Computed values

Formula, Space group, Case, Method, Remark, Result
ordered In0.5Ga0.5P, P3m1, "neutral indium monovacancy (V_In), supercell of 36 atoms", r²SCAN, -, average outward displacement of the defect's nearest neighbors -0.269 Å; maximum displacement of a host atom from its unrelaxed position 0.334 Å
BaSi6, Cmcm, "substitutional indium impurity at the silicon site (In_Si) (site 2 of 3), 1 out of 36", GGA-PBEsol, -, substitution energy E_sub 0.44 eV
SrCuPtGe2, I-4m2, "(100) surface, 12.9 Å film", optB86b-vdW, -, work function φ 3.91 eV
2H-CuAlO2, P63/mmc, "Pd substituting for Cu, 1 in 8", r²SCAN, -, unit-cell parameter a 2.841 Å; lattice constant c 11.40 Å; mean distance between the dopant and its 2 nearest neighbours 1.995 Å; ΔV_atom/V_atom 0.669 %
Hf3VAl2C2, P3m1, -, r²SCAN, -, density of states within about 0.2 eV of the Fermi energy 0.423 states/eV per atom
Co3Zn, P-6m2, "(11-20) surface plane, 6.3 Å slab", HSE06, doubtful: it includes the strain energy of another functional's geometry, E_surf 1.40 J m-2
WMo2Al, P42/mmc, "substitutional tantalum impurity at the tungsten site (Ta_W), 1 out of 8", HSE06, -, substitution energy E_sub -0.37 eV
AlVO4, Pnc2, "substitutional bromine impurity at the oxygen site (Br_O) (next to 2 Al and 1 V), 1 out of 16", HSE06, -, substitution energy E_sub 3.64 eV
AuSnBi, F-43m, -, vdW-DF-C09, -, V/N 27.3 Å³ per atom
Sn3Te, P4/mmm, "(110) surface plane, 6.1 Å slab", HSE06, doubtful: it includes the strain energy of another functional's geometry, E_surf 0.25 J m-2
Sc2ZrZn, P4/mmm, "neutral antisite scandium on the zirconium sublattice (Sc_Zr), 32-atom host supercell, chemical potentials taken from the elemental phases", PET-MAD-S 1.6 (machine-learned potential), -, E_f 0.11 eV
Pd3Se4, R-3m, -, r²SCAN, -, density of states within about 0.4 eV of the Fermi energy 0.378 states/eV per atom